Q: What does MACE-MPA-0+D3(BJ) (machine-learned potential) give for K2OsO2BrCl3 (space group #42)?
A: The highest zone-centre vibration of the computed cell is 901.6 cm⁻¹.

Task: estimate the DFT (LDA) result for Na4AuIBrCl (space group P2/m) (+0.8% uniaxial strain along [001]).
Answer: volume 24.7 Å³ per atom

Q: What does PET-OMat-S+D3(BJ) (machine-learned potential) give for NaBeBi (space group P63/mmc)?
A: The formation energy is 0.06 eV per atom.

Q: What does WC give for InGa (space group #187)?
A: The density of states within about 0.2 eV of the Fermi level is 0.437 states/eV per atom, the mean Fermi velocity is 13.60 10⁵ m/s, the Drude plasma energy (mean over directions) is 10.19 eV, the Drude plasma energy (in the basal plane) is 9.904 eV, the Drude plasma energy (along c) is 10.75 eV and the resistivity times mean free path, ρλ (mean over directions) is 6.979 10⁻¹⁶ Ω m².

Q: What does DFT-r2SCAN give for ZrCr5Ga2 (space group #115)?
A: The volume is 13.3 Å³ per atom.

Task: estimate the rVV10 result for CdI2-type hafnium diselenide (biaxially strained by -3.6% in the (0001) plane).
Answer: energy relative to the unstrained cell 29.50 meV/atom and mean in-plane stress, positive in tension -5.267 GPa

Task: estimate the DFT-r2SCAN result for CdMg3SeTe3 (space group #156).
Answer: formation energy -1.02 eV per atom

Q: What does SevenNet-l3i5+D3(BJ) (machine-learned potential) give for CdSbO2F (space group #11)?
A: The volume is 15.6 Å³ per atom.